* tetragonal Hf5Co2Au intermetallic [I4/mcm], neutral interstitial Hf, cell size N_atoms = 32: HSEsol N(E) within ~0.4 eV of E_F 0.627 states/eV per atom
* monoclinic calcium iridium oxide CaIrO4 (010) [P2_1/c], t_film = 10.3 Å: GGA-PBEsol (remark: doubtful: the cell isn't fully relaxed) specific surface energy 0.98 J m⁻²
* SrScAs [I4/mmm], (100) surface, 8.7 Å film: r²SCAN average nearest-neighbor distance 2.950 angstrom, height difference between the highest and lowest nuclei in the film 7.325 angstrom, minimum nearest-neighbour distance 2.789 angstrom
* tetragonal rubidium gallium iodide Rb4GaI5 (100) [I4], t_film = 11.2 Å: HSE (remark: doubtful: it includes the strain energy of another functional's geometry) specific surface energy 0.09 J m⁻²
* monoclinic Hf3ZrS4Se4 [P2/m], neutral interstitial Zr, cell size N_atoms = 24: HSE06+D3(BJ) theoretical largest gap near E_F 0.280 eV, theoretical highest occupied to lowest unoccupied eigenvalue gap 0.000 eV
* tetragonal TiCo3Al2 intermetallic [P4/mmm]: r²SCAN unit-cell parameter a 2.892 angstrom, c 8.590 angstrom, mass density 6.438 g/cm³, average nearest-neighbor distance 2.487 angstrom, mean Ti–neighbor distance (12 nearest neighbors) 2.634 angstrom
* orthorhombic yttrium platinum germanide YPt4Ge (001) [Pmma], t_film = 13.7 Å: HSE N(E) within ~0.2 eV of E_F 0.290 states/eV per atom
* hexagonal strontium nickel copper silicide SrNiCuSi (11-20) [P-6m2], t_film = 10.1 Å: HISS work function φ 3.21 eV
* hexagonal MgCu2 intermetallic [P6_3/mmc]: GGA-PBEsol N(E) within ~0.4 eV of E_F 0.370 states/eV per atom
* trigonal NiAgCu2In2 intermetallic [P3m1], (11-20) slab, t_film = 6.6 Å: r²SCAN average nearest-neighbor distance 2.561 angstrom, height difference between the highest and lowest nuclei in the film 5.053 angstrom, minimum nearest-neighbour distance 2.427 angstrom
* beta-V2O5, Sc dopant on a vanadium site (4-fold site), 1 out of 8: r²SCAN+D3(BJ) net spin magnetization integrated over the cell 2 μ_B, max. atomic spin moment m_s 0.524 μ_B
* monoclinic Ca2Mg10Al3Ga intermetallic [C2]: PET-OMat-S (machine-learned potential) θ_D^el 310.3 K
* tetragonal magnesium rhodium aluminum boride Mg2Rh5AlB2 [P4/mbm]: GGA-PBEsol N(E) within ~0.4 eV of E_F 0.282 states/eV per atom, G_VRH 104.0 GPa, isotropic Young's modulus in the Voigt–Reuss–Hill (VRH) scheme 265.5 GPa, elastic constant C11 325.1 GPa, elastic constant C12 136.2 GPa, elastic constant C13 114.8 GPa
* Pt2Ni [I41/amd], (001) surface, 22.8 Å film: GGA-PBEsol work function φ 5.50 eV
* trigonal ScMn3Ni8 intermetallic [P3m1], Cu dopant on a Mn site (next to 3 Mn, 12 Ni and 1 Sc), 1 out of 9: GGA-PBEsol substitution energy 0.07 eV
* titanium tin sulfide TiSn2S6, two-dimensional (2D) nanosheet: N12-SX theoretical largest gap near E_F 1.446 eV, theoretical highest occupied to lowest unoccupied eigenvalue gap 1.446 eV
* rhombohedral CaMgP2Se6 [R3], two-dimensional (2D) nanosheet, 1-layer-thick film: r²SCAN+D3(BJ) average electron effective mass 0.47 m₀
* tetragonal CaY4Rh5 intermetallic [P4/mmm]: optB88-vdW theoretical E_gap 0.00 eV
* rhombohedral In2Al5P5As2 [R3m], neutral Al-site vacancy (site 5 of 5), cell size N_atoms = 42: r²SCAN (remark: doubtful: the moment doesn't fit the electron count, so bands are partly filled on this k-mesh) net spin magnetization integrated over the cell 2.749 μ_B, max. atomic spin moment m_s 0.295 μ_B
* NbOBr2, vanadium dopant on a Nb site in a sheet, 1 out of 8: r²SCAN+SOC ionization energy 5.92 eV
* Cd4HgO5 [C2/m], (100) surface, 19.3 Å film: r²SCAN+D3(BJ) N(E) within ~0.2 eV of E_F 0.058 states/eV per atom
* monoclinic TlSbF6 (100) [C2/m], t_film = 7.6 Å: HSE theoretical E_gap 5.78 eV
* Hf3Cu4Si4 [C2/m], Ga substituting for Si (3-fold site), 1 in 12: HSE substitution energy 0.25 eV
* alpha-TeO2 [P41212]: DD-r²SCANH theoretical largest gap near E_F 4.793 eV, theoretical highest occupied to lowest unoccupied eigenvalue gap 4.793 eV; vs observed: optical gap 3.75 eV (α)
* rhombohedral thallium copper bismuth chloride TlCu2BiCl6 [R-3], Sb dopant on a Bi site, 1 out of 4: GGA-PBEsol substitution energy 0.54 eV
* zincblende AlP, W dopant on an Al site, 1 out of 27: PET-OMat-S (machine-learned potential) substitution energy 3.64 eV
* tetragonal Co8Ni intermetallic [I4/mmm], neutral Co-site vacancy (next to 11 Co and 1 Ni), nickel-rich, 27 atoms/cell: GGA-PBEsol defect formation enthalpy ΔH_f 1.95 eV
* LuCuSi [P63/mmc], (11-20) surface, 6.1 Å film: PET-MAD-S 1.6 (machine-learned potential) specific surface energy 1.84 J m⁻²
* orthorhombic CdGaNO [Pca2_1]: GGA-PBEsol average electron effective mass 0.11 m₀
* rhombohedral lutetium scandium aluminum oxide Lu2ScAlO6 [R3], neutral Lu-site vacancy (site 1 of 2), 40-atom simulation cell, with respect to the elemental phases: MACE-MPA-0 (machine-learned potential) defect formation enthalpy ΔH_f 11.78 eV
* tetragonal Be12Mo intermetallic [I4/mmm], neutral Mo-site vacancy, cell size N_atoms = 52: HISS N(E) within ~0.4 eV of E_F 0.128 states/eV per atom
* trigonal CaAu2AgZn2 intermetallic [P-3m1], (10-10) slab, t_film = 7.7 Å: SG4 work function φ 4.27 eV